Computed values

At the mBEEF level, a (010)-oriented surface of monoclinic Ag₂Zn₂TeO₆ (C2/m) (4.6 Å thick) (remark: doubtful: it includes the strain energy of another functional's geometry) shows a surface energy of 0.57 J/m2.
According to vdW-DF-C09, a (112̄0)-oriented surface of rhombohedral rubidium lithium indium chloride RbLi₂InCl₆ (R3̄) (9.6 Å thick) (remark: doubtful: it includes the strain energy of another functional's geometry) has a surface energy of 0.38 J/m2.
At the rev-vdW-DF2 level, a (100)-oriented surface of tetragonal ordered In₀.₂Al₀.₈Sb (I4̄m2) (8.8 Å thick) (remark: doubtful: it includes the strain energy of another functional's geometry) shows a surface energy of 0.64 J/m2.
According to SG4, a (101̄0)-oriented surface of hexagonal intermetallic LaIrSn (P6̄2m) (19.3 Å thick) (remark: doubtful: it includes the strain energy of another functional's geometry) has a surface energy of 1.31 J/m2.
At the r2SCAN+SOC level, a (100)-oriented surface of tetragonal magnesium lanthanum rhodium germanide MgLaRhGe₂ (I4̄m2) (12.5 Å thick) (remark: doubtful: it includes the strain energy of another functional's geometry) shows a surface energy of 1.36 J/m2.
According to HSE12s, a (112̄0)-oriented surface of trigonal intermetallic Hf₂Ni₃CuAl₂ (P3m1) (6.1 Å thick) (remark: doubtful: it includes the strain energy of another functional's geometry) has a surface energy of 2.17 J/m2.
At the DFT (r2SCAN) level, a (100)-oriented surface of tetragonal intermetallic Mg₂Ru₂Sn (P4/mbm) (13.2 Å thick) shows a surface energy of 1.56 J/m2.
According to r2SCAN+SOC, the (100) surface of NbW4 (C2/m) (6.5 Å film) (remark: doubtful: it includes the strain energy of another functional's geometry) has a surface energy of 3.90 J/m2.
According to DFT (r2SCAN), a (110)-oriented surface of tetragonal intermetallic Y₃Au₂Zn (P4/mmm) (10.1 Å thick) has a surface energy of 1.09 J/m2.
According to HISS, a (100)-oriented surface of tetragonal nickel gallium silicide Ni₅Ga₂Si (I4/mmm) (9.1 Å thick) (remark: doubtful: it includes the strain energy of another functional's geometry) has a surface energy of 1.76 J/m2.
According to DFT (r2SCAN), a (010)-oriented surface of monoclinic GaAlS₂Se (Cm) (7.5 Å thick) has a surface energy of 0.41 J/m2.
At the TM level, the (11-20) surface of Ti3InS6 (R-3) (11.6 Å film) (remark: doubtful: it includes the strain energy of another functional's geometry) shows a surface energy of 0.50 J/m2.